- Mg$_2$SiO$_4$ (P-3m1, #164): HSE06 HSE06 BTE lattice thermal conductivity κ$_L$ in the best-conducting direction at 300 K 12.83 W/(m·K)
- magnesium mercury selenide MgHgSe$_2$ (I-42d, #122), temperature: 300: HSE06 HSE06 BTE lattice thermal conductivity κ$_L$ in the best-conducting direction at 300 K 1.32 W/(m·K), directionally averaged lattice thermal conductivity κ$_L$ of the isotopically pure crystal at 300 K from the HSE06 phonon BTE 1.28 W/(m·K), four-phonon scattering fraction for heat-carrying phonons at 300 K (BTE, HSE06) 27.7 %, mean free path above which phonons carry half of the heat at 300 K (Boltzmann transport, HSE06) 83.5 nm, κ$_{lat}$ (a axis, 300 K, HSE06 BTE) 1.23 W/(m·K), κ$_{lat}$ along the b axis at 300 K from the phonon Boltzmann equation in HSE06 1.23 W/(m·K)
- MoBO3 (R-3c, #167), temperature: 300: HSE06 (remark: without scattering by spins) HSE06 BTE lattice thermal conductivity κ$_L$ in the best-conducting direction at 300 K 37.48 W/(m·K), directionally averaged lattice thermal conductivity κ$_L$ of the isotopically pure crystal at 300 K from the HSE06 phonon BTE 38.86 W/(m·K), κ$_{lat}$ (a axis, 300 K, HSE06 BTE) 37.48 W/(m·K), κ$_{lat}$ along the b axis at 300 K from the phonon Boltzmann equation in HSE06 37.48 W/(m·K), c-axis κ$_l$ at T = 300 K obtained by solving the BTE at the HSE06 level 33.35 W/(m·K)
- sodium copper oxide NaCuO$_2$ (C2/m, #12), temperature: 300: HSE06 HSE06 BTE lattice thermal conductivity κ$_L$ in the best-conducting direction at 300 K 39.30 W/(m·K), directionally averaged lattice thermal conductivity κ$_L$ of the isotopically pure crystal at 300 K from the HSE06 phonon BTE 17.26 W/(m·K), four-phonon scattering fraction for heat-carrying phonons at 300 K (BTE, HSE06) 16.7 %, mean free path above which phonons carry half of the heat at 300 K (Boltzmann transport, HSE06) 20.5 nm, κ$_{lat}$ (a axis, 300 K, HSE06 BTE) 4.50 W/(m·K), κ$_{lat}$ along the b axis at 300 K from the phonon Boltzmann equation in HSE06 39.30 W/(m·K)
- ScGa2RhO6 (P21/m): HSE06 HSE06 BTE lattice thermal conductivity κ$_L$ in the best-conducting direction at 300 K 44.35 W/(m·K)
- antiperovskite Sr$_3$SbN, temperature: 300: HSE06 HSE06 BTE lattice thermal conductivity κ$_L$ in the best-conducting direction at 300 K 2.77 W/(m·K), directionally averaged lattice thermal conductivity κ$_L$ of the isotopically pure crystal at 300 K from the HSE06 phonon BTE 2.77 W/(m·K), four-phonon scattering fraction for heat-carrying phonons at 300 K (BTE, HSE06) 15.0 %, mean free path above which phonons carry half of the heat at 300 K (Boltzmann transport, HSE06) 5.8 nm, κ$_{lat}$ (a axis, 300 K, HSE06 BTE) 2.77 W/(m·K), κ$_{lat}$ along the b axis at 300 K from the phonon Boltzmann equation in HSE06 2.77 W/(m·K)
- bismuth vanadium oxide Bi$_5$V$_3$O$_{15}$ (P1, #1), temperature: 300: HSE06 HSE06 BTE lattice thermal conductivity κ$_L$ in the best-conducting direction at 300 K 1.42 W/(m·K), directionally averaged lattice thermal conductivity κ$_L$ of the isotopically pure crystal at 300 K from the HSE06 phonon BTE 1.06 W/(m·K), four-phonon scattering fraction for heat-carrying phonons at 300 K (BTE, HSE06) 15.9 %, mean free path above which phonons carry half of the heat at 300 K (Boltzmann transport, HSE06) 11.2 nm, κ$_{lat}$ (a axis, 300 K, HSE06 BTE) 1.07 W/(m·K), κ$_{lat}$ along the b axis at 300 K from the phonon Boltzmann equation in HSE06 1.27 W/(m·K)
- KAl$_2$GeAs (P3m1, #156), temperature: 300: HSE06 HSE06 BTE lattice thermal conductivity κ$_L$ in the best-conducting direction at 300 K 7.37 W/(m·K), directionally averaged lattice thermal conductivity κ$_L$ of the isotopically pure crystal at 300 K from the HSE06 phonon BTE 5.63 W/(m·K), four-phonon scattering fraction for heat-carrying phonons at 300 K (BTE, HSE06) 13.6 %, mean free path above which phonons carry half of the heat at 300 K (Boltzmann transport, HSE06) 25.5 nm, κ$_{lat}$ (a axis, 300 K, HSE06 BTE) 7.37 W/(m·K), κ$_{lat}$ along the b axis at 300 K from the phonon Boltzmann equation in HSE06 7.37 W/(m·K)